DFT results

process HfCl<sub>4</sub>(OH<sub>2</sub>)(g) + e⁻ → HfCl<sub>3</sub>(OH<sub>2</sub>)(g) + Cl⁺(g) + 2e⁻ | B2GP-PLYP-D3(BJ)//ωB97X-D3(BJ) (remark: not checked against measurements) | thermochemical threshold E<sub>th</sub>(0 K): 18.07 eV
gas-phase ion-pair formation e⁻ + GeH(OMe)3 → GeH(OMe)2⁻ + OCH3⁺ (rearranged) + e⁻ | PBE0-D3(BJ)//ωB97X-D3(BJ) (remark: not checked against measurements) | thermochemical threshold E<sub>th</sub>(0 K): 8.99 eV
the gas-phase dissociative electron attachment e⁻ + TaCl3Br → TaCl3⁻ + Br | r²SCAN-D4//ωB97X-D3(BJ) (remark: not checked against measurements; a ground state's spin is unsure) | thermochemical threshold E<sub>th</sub>(0 K): 2.51 eV
dissociative electron attachment to gas-phase HCOCl giving ClCO⁻ (a weakly bound complex of fragments) + H | ωB97M-V//ωB97X-D3(BJ) (remark: not checked against measurements) | thermochemical threshold E<sub>th</sub>(0 K): 0.42 eV
CO⁺ formation from gas-phase FCO (e⁻ + FCO → CO⁺ + F + 2e⁻) | r²SCAN-D4//ωB97X-D3(BJ) (remark: not checked against measurements) | thermochemical threshold E<sub>th</sub>(0 K): 15.77 eV
gas-phase dissociative electron capture by Zr(SH)<sub>2</sub> to give SH and the rearranged Zr(SH)⁻ anion | PBE0-D3(BJ)//ωB97X-D3(BJ) (remark: not checked against measurements; a ground state's spin is unsure) | thermochemical threshold E<sub>th</sub>(0 K): 1.53 eV
gas-phase dissociative ionization e⁻ + TiCpCl → TiCl + Cp⁺ + 2 e⁻ | r²SCAN-D4//ωB97X-D3(BJ) (remark: not checked against measurements) | thermochemical threshold E<sub>th</sub>(0 K): 12.64 eV
dissociative electron attachment to gas-phase ReO<sub>3</sub>Br yielding Br⁻ and ReO<sub>3</sub> | B2GP-PLYP-D3(BJ)//ωB97X-D3(BJ) (remark: not checked against measurements) | thermochemical threshold E<sub>th</sub>(0 K): 0.60 eV